{"compound": "MgPtZn", "space_group": "Amm2", "method": "OFR2", "calculated bandgap energy [eV]": 0.00}